DFT results

LiMg$_{7}$ (P$\bar{6}$m2), under biaxial strain of +0.5% in the (0001) plane
functional: DFT-PBEsol
remark: without LO-TO splitting
highest optical phonon frequency at Γ: 286 cm-1

ordered Sn$_{0.25}$Si$_{0.75}$ (R3m), with the lattice vectors of GeSi$_{3}$
functional: DFT-PBE
remark: without LO-TO splitting
highest optical phonon frequency at Γ: 521 cm-1

zinc tin nitride (ZnSnN$_{2}$) (P3m1)
functional: DFT-PBEsol
remark: without LO-TO splitting
highest optical phonon frequency at Γ: 622 cm-1

Fe$_{2}$CoNi (Pmm2)
functional: EAM (force field)
remark: without LO-TO splitting
highest optical phonon frequency at Γ: 297 cm-1